Calculated properties

In7Sn2 (space group P-31m) by HSE12s (remark: without LO-TO splitting) → highest Γ-point phonon frequency 105 cm^-1